r²SCAN gives Cu9Mn3Dy2P7 [No. 174] an intraband plasma frequency of 0.76 eV, a Fermi-surface rms average of vF of 2.24 ×10⁵ m/s, a ρ0λ product of 207 ×10⁻¹⁶ Ω m², a lowest plasma frequency ωp of 0.50 eV, a maximum plasma frequency of 1.10 eV and a resistivity × MFP along the best axis of 104 ×10⁻¹⁶ Ω m².
r2SCAN+rVV10 predicts that Zr2PdTe4 [No. 12] has an intraband plasma frequency of 2.05 eV, a Fermi-surface rms average of vF of 4.00 ×10⁵ m/s, a ρ0λ product of 49.7 ×10⁻¹⁶ Ω m², a lowest plasma frequency ωp of 1.83 eV, a maximum plasma frequency of 2.22 eV and a resistivity × MFP along the best axis of 40.6 ×10⁻¹⁶ Ω m².
r²SCAN gives Ir2MgCa2 [No. 15] an intraband plasma frequency of 2.97 eV, a Fermi-surface rms average of vF of 3.96 ×10⁵ m/s, a ρ0λ product of 24.5 ×10⁻¹⁶ Ω m², a lowest plasma frequency ωp of 1.90 eV, a maximum plasma frequency of 3.82 eV and a resistivity × MFP along the best axis of 16.3 ×10⁻¹⁶ Ω m².
r2SCAN+rVV10 predicts that In2Rb2As3 [No. 12] has an intraband plasma frequency of 0.74 eV, a Fermi-surface rms average of vF of 2.90 ×10⁵ m/s, a ρ0λ product of 288 ×10⁻¹⁶ Ω m², a lowest plasma frequency ωp of 0.25 eV, a maximum plasma frequency of 0.99 eV and a resistivity × MFP along the best axis of 159 ×10⁻¹⁶ Ω m².
r2SCAN+rVV10 predicts that NbMn2Se6 [No. 12] has an intraband plasma frequency of 1.85 eV, a Fermi-surface rms average of vF of 2.94 ×10⁵ m/s, a ρ0λ product of 48.0 ×10⁻¹⁶ Ω m², a lowest plasma frequency ωp of 1.04 eV, a maximum plasma frequency of 2.76 eV and a resistivity × MFP along the best axis of 24.9 ×10⁻¹⁶ Ω m².
r²SCAN predicts that Pt2O2F3 [No. 15] has an intraband plasma frequency of 1.31 eV, a Fermi-surface rms average of vF of 1.95 ×10⁵ m/s, a ρ0λ product of 58.9 ×10⁻¹⁶ Ω m², a lowest plasma frequency ωp of 0.42 eV, a maximum plasma frequency of 1.65 eV and a resistivity × MFP along the best axis of 38.9 ×10⁻¹⁶ Ω m².
r²SCAN gives B2 HgPr an intraband plasma frequency of 4.70 eV, a Fermi-surface rms average of vF of 4.78 ×10⁵ m/s, a ρ0λ product of 12.9 ×10⁻¹⁶ Ω m² and a spin polarization P of the electric current of -18 %.
r²SCAN gives CaLa2Mg2 [Cmcm] an intraband plasma frequency of 2.19 eV, a Fermi-surface rms average of vF of 2.41 ×10⁵ m/s, a ρ0λ product of 27.4 ×10⁻¹⁶ Ω m², a lowest plasma frequency ωp of 1.75 eV, a maximum plasma frequency of 2.56 eV and a resistivity × MFP along the best axis of 21.7 ×10⁻¹⁶ Ω m².
r²SCAN predicts that D019 YAl3 [P63/mmc] has an intraband plasma frequency of 4.41 eV, a Fermi-surface rms average of vF of 6.73 ×10⁵ m/s, a ρ0λ product of 18.0 ×10⁻¹⁶ Ω m², a lowest plasma frequency ωp of 3.54 eV, a maximum plasma frequency of 5.78 eV and a resistivity × MFP along the best axis of 10.9 ×10⁻¹⁶ Ω m².
r²SCAN predicts that SrFeZr2N4 [Cmcm] has an intraband plasma frequency of 1.90 eV, a Fermi-surface rms average of vF of 2.57 ×10⁵ m/s, a ρ0λ product of 37.7 ×10⁻¹⁶ Ω m², a lowest plasma frequency ωp of 1.30 eV, a maximum plasma frequency of 2.32 eV and a resistivity × MFP along the best axis of 28.6 ×10⁻¹⁶ Ω m².
r2SCAN+rVV10 predicts that BiLa2S [No. 166] has an intraband plasma frequency of 3.19 eV, a Fermi-surface rms average of vF of 4.78 ×10⁵ m/s, a ρ0λ product of 23.8 ×10⁻¹⁶ Ω m², a lowest plasma frequency ωp of 3.12 eV, a maximum plasma frequency of 3.23 eV and a resistivity × MFP along the best axis of 23.5 ×10⁻¹⁶ Ω m².
r²SCAN gives Sn2CoSc8 [No. 71] an intraband plasma frequency of 2.43 eV, a Fermi-surface rms average of vF of 2.40 ×10⁵ m/s, a ρ0λ product of 22.1 ×10⁻¹⁶ Ω m², a lowest plasma frequency ωp of 2.01 eV, a maximum plasma frequency of 2.91 eV and a resistivity × MFP along the best axis of 15.3 ×10⁻¹⁶ Ω m².